DFT results

| Crystal | Space group | Case | Theory | Remark | Result |
|---|---|---|---|---|---|
| PdAgZnTl | F-43m | - | PBEsol | - | volume 17.0 Å³ per atom |
| NbRhV4 | No. 216 | - | v2-sregTM | - | density of states within about 0.2 eV of the Fermi level 1.276 states/eV per atom |
| Se2SnZn | - | two-dimensional crystal | HSE06@PBE | - | theoretical smallest direct gap 2.256 eV |
| FeMnO8Sb2 | No. 65 | - | PBEsol | - | energy of formation -1.50 eV per atom |
| AsBNbO | No. 129 | - | SCAN | doubtful: it includes the strain energy of another functional's geometry | energy of formation -0.30 eV per atom |
| NbTa2SiC4 | P3m1 | - | HSE06 | without LO-TO splitting | top optical phonon 757 cm⁻¹ |
| MgAg2SiTeSe3 | Cm | - | PET-OMat-S (machine-learned potential) | without LO-TO splitting | top optical phonon 382 cm⁻¹ |
| CrCo4Ga3 | P4/mmm | at 12 GPa | LDA | - | density of states within about 0.2 eV of the Fermi level 0.743 states/eV per atom; spin polarisation near the Fermi level 51.44 %; largest spin moment on one atom 1.353 μB; magnetocrystalline anisotropy (positive for an easy axis) 0.036 meV/atom; magnetocrystalline anisotropy per volume (positive for an easy axis) 0.543 MJ/m³; orbital moment of the most magnetic element 0.005 μB |